D019 Fe3Ga (space group P63/mmc, No. 194), (0001) face, 6.2 Å film by PBEsol -> E_surf 2.2 J/m²
MnP-type PtGe, (010) face, 7.4 Å film by MACE-MPA-0 (machine-learned potential) -> E_surf 1.0 J/m²
NbIrSi (space group Pnma, No. 62), (001) face, 10.9 Å film by r²SCAN -> E_surf 3.0 J/m²
Ni3In (space group Pm-3m, No. 221), (111) face, 6.5 Å film by PET-OMat-S (machine-learned potential) -> E_surf 1.3 J/m²
HfTiGe2Si2 (space group F222, No. 22), (110) face, 8.6 Å film by PET-OMat-S (machine-learned potential) -> E_surf 1.7 J/m²
monoclinic Cr3Te4, (110) face, 11.2 Å film by PBE (remark: doubtful: it includes the strain energy of another functional's geometry) -> E_surf 0.4 J/m²
Ni2TlS2 (space group I4/mmm, No. 139), (101) face, 7.1 Å film by PBEsol -> E_surf 0.5 J/m²
rock-salt AlAs (space group Fm-3m), (001) surface, 7.9 Å film by MS2 (remark: doubtful: it includes the strain energy of another functional's geometry) -> E_surf 0.6 J/m²
Pb2SSe (space group P3m1, No. 156), (11-20) face, 7.6 Å film by r²SCAN (remark: doubtful: it includes the strain energy of another functional's geometry) -> E_surf 0.1 J/m²
CaBi2 (space group Cmcm, No. 63), (010) face, 8.4 Å film by PBEsol -> E_surf 0.7 J/m²
PdNiGe2 (space group Pmc21), (010) surface, 6.0 Å film by MACE-MPA-0 (machine-learned potential) -> E_surf 1.3 J/m²
LiAg (space group I41/amd, No. 141), (001) face, 6.0 Å film by PBE -> E_surf 0.7 J/m²
zinc-blende InSb (space group F-43m, No. 216), (110) face, 4.7 Å film by PET-OMAD-S+D3(BJ) (machine-learned potential) -> E_surf 0.6 J/m²
Cd3SSeTe (space group Imm2, No. 44), (010) face, 4.4 Å film by PW91 (remark: doubtful: it includes the strain energy of another functional's geometry) -> E_surf 0.2 J/m²
Ba2Si (space group Fm-3m), (111) surface, 4.6 Å film by PBEsol (remark: doubtful: it includes the strain energy of another functional's geometry) -> E_surf 0.4 J/m²
WMoN2 (space group Imm2), (100) surface, 4.3 Å film by LDA (remark: doubtful: it includes the strain energy of another functional's geometry) -> E_surf 2.7 J/m²
Zr3N2 (space group R-3c, No. 167), (0001) face, 7.8 Å film by PBEsol -> E_surf 2.6 J/m²
In2Ga (space group Fmmm), (010) surface, 9.5 Å film by PBEsol -> E_surf 0.5 J/m²
CoPdNi (space group P3m1, No. 156), (11-20) face, 6.5 Å film by r²SCAN (remark: doubtful: it includes the strain energy of another functional's geometry) -> E_surf 1.8 J/m²
PdNiGeSi (space group Pmn21), (010) surface, 17.2 Å film by r²SCAN (remark: doubtful: it includes the strain energy of another functional's geometry) -> E_surf 1.4 J/m²
hcp Pt, (11-20) face, 8.3 Å film by PBE -> E_surf 1.8 J/m²; vs experiment: Pt (Fm-3m): mean surface energy 2.28 J/m² (at the melting point)
Ta (space group Im-3m), (110) surface, 7.0 Å film by PBEsol -> E_surf 2.6 J/m²; vs experiment: Ta (bcc, Im-3m): mean surface energy 2.9 J/m² (best value, extrapolated to 0 K)
B20 NiSi (space group P213), (001) surface, 4.5 Å film by r²SCAN (remark: doubtful: it includes the strain energy of another functional's geometry) -> E_surf 1.1 J/m²
InScO3 (space group P3m1, No. 156), (11-20) face, 11.8 Å film by MACE-MPA-0+D3(BJ) (machine-learned potential) -> E_surf 1.5 J/m²
BaSn3 (space group P63/mmc, No. 194), (0001) face, 10.8 Å film by MACE-MPA-0 (machine-learned potential) -> E_surf 0.3 J/m²
fcc Ir (space group Fm-3m, No. 225), (110) face, 6.8 Å film by PBE -> E_surf 2.9 J/m²
chalcopyrite AgInSe2 (space group I-42d, No. 122), (110) face, 8.8 Å film by LAK (remark: doubtful: it includes the strain energy of another functional's geometry) -> E_surf 0.4 J/m²
MoSn2 (space group P6222, No. 180), (0001) face, 12.3 Å film by PBEsol (remark: doubtful: it includes the strain energy of another functional's geometry) -> E_surf 1.2 J/m²
Cd2SeTe (space group P3m1), (11-20) surface, 4.5 Å film by MS2 (remark: doubtful: it includes the strain energy of another functional's geometry) -> E_surf 0.2 J/m²
Ge2STe (space group Cm, No. 8), (010) face, 6.0 Å film by LDA (remark: doubtful: it includes the strain energy of another functional's geometry) -> E_surf 0.6 J/m²
TaNbSb2 (space group Imm2, No. 44), (100) face, 9.2 Å film by PBEsol -> E_surf 2.0 J/m²
Mo2Co2Ni (space group I4/mmm, No. 139), (110) face, 3.7 Å film by LDA (remark: doubtful: it includes the strain energy of another functional's geometry) -> E_surf 3.2 J/m²